Computed values

| Compound | Case | Theory | Remark | Result |
|---|---|---|---|---|
| clean Ru(0001) surface | reaction Ru(tmm)(CO)3 → Ru(tmm)(CO)2* + CO* (Ru(tmm)(CO)3 = tricarbonyl(trimethylenemethane)ruthenium) at a full inhibitor layer of 1-hexyne (bound by BuCCH → C6H9* + ½ H2; 6.3 per nm²), 1.57 nm² of surface per supercell | rev-vdW-DF2//r2SCAN+rVV10 | not checked against measurements; from a constrained structure, not a true saddle | transition-state energy referenced to the reactants at infinite separation 7.90 eV; activation energy Ea referenced to the adsorbed state 8.21 eV; change in transition-state energy due to the inhibitor (inhibited − uninhibited, most favorable site on each) 11.24 eV |
| bare (100) face of TiN | reaction [C5H8O2]H* + RuO4 → [C5H8O2]ORuO2(OH)* at a full inhibitor layer of pivalic acid (bound by tBuCOOH → C5H9O2* + ½ H2; 3.9 per nm²), 1.78 nm² of surface per supercell | rev-vdW-DF2//r2SCAN+rVV10 | not checked against measurements; an unconfirmed saddle; the reference layer relaxed to a lower form | transition-state energy referenced to the reactants at infinite separation 0.60 eV |
| amorphous Al2O3 surface with an OH density of 7.2 nm⁻² | reaction [C2H5S]* + MoCl5 → Cl* + [C2H5S]MoCl4 at a full inhibitor layer of ethanethiol (bound by EtSH + OH* → C2H5S* + H2O; 4.5 per nm²), 1.11 nm² of surface per supercell | r2SCAN+rVV10 | not checked against measurements; from a constrained structure, not a true saddle; one patch of a glass that a learned potential made; the slab has a lower form | transition-state energy referenced to the reactants at infinite separation -0.89 eV; activation energy Ea referenced to the adsorbed state 0.30 eV |
| hydroxylated monoclinic ZrO2(-111), with 4.5 bridging OH per nm² | reaction [C4H9O]* + Ru(tmm)(CO)3 → [C4H9O]Ru(tmm)(CO)2* + CO (Ru(tmm)(CO)3 = tricarbonyl(trimethylenemethane)ruthenium) at a full inhibitor layer of butanal (bound by butanal + H* → C4H9O*; 3.0 per nm²), less one molecule per cell,, 1.33 nm² cell | HSE06-D3(BJ)//r2SCAN+rVV10 | not checked against measurements; an unconfirmed saddle | transition-state energy referenced to the reactants at infinite separation 1.04 eV; activation energy Ea referenced to the adsorbed state 2.08 eV |
| amorphous HfO2 surface with an OH density of 6.7 nm⁻² | reaction O-H* + Hf(MeCp)2Me(OMe) → O-Hf(MeCp)2(OMe)* + CH4 (Hf(MeCp)2Me(OMe) = methoxo(methyl)bis(methylcyclopentadienyl)hafnium) at a full inhibitor layer of butylphosphonic acid (bound by BuPO3H2 + OH* → PC4H10O3* + H2O; 3.3 per nm²), 1.19 nm² of surface per supercell | rev-vdW-DF2//r2SCAN+rVV10 | not checked against measurements; a spectator ligand has slipped on or left its metal; an unconfirmed saddle; one patch of a glass that a learned potential made | transition-state energy referenced to the reactants at infinite separation 1.82 eV; activation energy Ea referenced to the adsorbed state 2.63 eV; change in transition-state energy due to the inhibitor (inhibited − uninhibited, most favorable site on each) 2.22 eV |
| amorphous SiO2 surface with an OH density of 4.1 nm⁻² | reaction O-H* + Ru(dmbd)(CO)3 → O-Ru(CO)3(dmbd·H)* (Ru(dmbd)(CO)3 = tricarbonyl(2,3-dimethylbutadiene)ruthenium) at a full inhibitor layer of butylphosphonic acid (bound by BuPO3H2 + OH* → PC4H10O3* + H2O; 3.4 per nm²), 1.45 nm² of surface per supercell | ωB97M-V//r2SCAN+rVV10 | not checked against measurements; from a constrained structure, not a true saddle; one patch of a glass that a learned potential made; the slab has a lower form | transition-state energy referenced to the reactants at infinite separation 4.38 eV; activation energy Ea referenced to the adsorbed state 5.21 eV |
| clean Mo(110) surface | reaction [C5H7O2]* + Mo(NMe2)4 → NMe2* + [C5H7O2]Mo(NMe2)3* (Mo(NMe2)4 = tetrakis(dimethylamido)molybdenum) at a full inhibitor layer of acetylacetone (enol) (bound by Hacac → C5H7O2* + ½ H2; 3.3 per nm²), less one molecule per cell,, 1.54 nm² of surface per supercell | r2SCAN+rVV10 | not checked against measurements; an unconfirmed saddle; the reference layer relaxed to a lower form | transition-state energy referenced to the reactants at infinite separation 2.20 eV; activation energy Ea referenced to the adsorbed state 3.12 eV |
| F/NH-terminated β-Si3N4(0001) (6.0 F/nm², 6.0 NH/nm²) | etch step (*N)2SiF2 + HF(g) → (*N)SiF3 + *NH (HF breaking the Si-N back bond; once the site has reacted with 1 HF; the site also has a dative bond to *NH2), simulation box with 1.50 nm² in-plane area | r2SCAN+rVV10 | this method missed its lab check on barriers | ΔE‡ measured from the separated reactants 0.51 eV |
| bare W(110) | reaction Hf(OiPr)4 → Hf(OiPr)3* + OiPr* (Hf(OiPr)4 = tetraisopropoxohafnium) at a full inhibitor layer of acetic acid (bound by AcOH → C2H3O2* + ½ H2; 7.4 per nm²), 1.48 nm² cell | optB88-vdW//r2SCAN+rVV10 | not checked against measurements; from a constrained structure, not a true saddle | transition-state energy referenced to the reactants at infinite separation 7.73 eV; activation energy Ea referenced to the adsorbed state 8.89 eV; change in transition-state energy due to the inhibitor (inhibited − uninhibited, most favorable site on each) 10.78 eV |
| Cu2O(100) with a bridging OH density of 5.6 nm⁻², as a model of the native oxide on Cu | reaction C4H9S* + H2 → BuSH + H* at a full inhibitor layer of butanethiol (bound by BuSH + OH* → C4H9S* + H2O; 5.6 per nm²), 1.43 nm² of surface per supercell | optB88-vdW//r2SCAN+rVV10 | r2SCAN+rVV10 missed its lab check on layers' densities and losses; a higher saddle may lie on the way | transition-state energy referenced to the reactants at infinite separation 1.80 eV; largest barrier from a minimum on the path itself 1.29 eV |
| amorphous TiO2 with 4.1 OH per nm² | reaction O-[C4H12NSi]* + Hf(NMe2)4 → O-Hf(NMe2)3* + [C4H12NSi]NMe2* (Hf(NMe2)4 = tetrakis(dimethylamido)hafnium) at a full inhibitor layer of bis(dimethylamino)dimethylsilane (bound by SiMe2(NMe2)2 + H* → SiC4H12N* + C2H7N; 2.0 per nm²), 1.46 nm² cell | r2SCAN+rVV10 | not checked against measurements; from a constrained structure, not a true saddle; one patch of a glass that a learned potential made; the true top may be higher | transition-state energy referenced to the reactants at infinite separation 0.11 eV; activation energy Ea referenced to the adsorbed state 0.98 eV |
| clean Cu(111) surface | reaction [C4H9S]* + MoCl5 → Cl* + [C4H9S]MoCl4 at a full inhibitor layer of butanethiol (bound by BuSH → C4H9S* + ½ H2; 6.1 per nm²), 1.48 nm² of surface per supercell | optB88-vdW//r2SCAN+rVV10 | not checked against measurements; a higher saddle may lie on the way; an inhibitor lifts off the surface, over an unknown barrier; from a constrained structure, not a true saddle; includes a rearrangement of the surface; the top may be a constrained point on the way into the layer | transition-state energy referenced to the reactants at infinite separation 1.26 eV |